Simulation summary

1. neodymium hexaboride (NdB6) (Pm-3m, #221), (110)-oriented surface, 8.7 Å thin film: r2SCAN magnetic moment per atom 0.51 μ_B/atom
2. manganese rhenium germanide MnReGe2 (P2_1, #4): r2SCAN magnetic moment per atom 0.73 μ_B/atom
3. manganese platinum arsenide MnPtAs (F-43m, #216), (110)-oriented surface, 4.2 Å thin film: PBEsol magnetic moment per atom 1.40 μ_B/atom
4. Co-Cu compound Co2Cu3 (Immm, #71), (001)-oriented surface, 18.9 Å thin film: LDA magnetic moment per atom 0.61 μ_B/atom
5. Fe-Co-Ni compound FeCo2Ni2 (C2/m, #12), (100)-oriented surface, 14.2 Å thin film: PBE magnetic moment per atom 1.47 μ_B/atom
6. Ni (Fm-3m), (001) surface, 3.5 Å film: vdW-DF-cx magnetic moment per atom 0.70 μ_B/atom
7. manganese cobalt silicide MnCoSi (Pnma, #62): LDA magnetic moment per atom 0.73 μ_B/atom
8. NiFe (P-6m2), (11-20) surface, 3.7 Å film: RPBE magnetic moment per atom 1.85 μ_B/atom
9. manganese iron selenide MnFeSe2 (P-3m1, #164): PBE magnetic moment per atom 1.25 μ_B/atom
10. FeCo2Pt (C2/m), (010) surface, 3.9 Å film: LDA magnetic moment per atom 1.71 μ_B/atom
11. iridium cobalt cadmium silicide IrCoCdSi (P4mm, #99): optB88-vdW magnetic moment per atom 0.03 μ_B/atom
12. Fe-Pt-Ni compound FePt2Ni (Pmmm, #47), (110)-oriented surface, 4.3 Å thin film: PBEsol magnetic moment per atom 1.16 μ_B/atom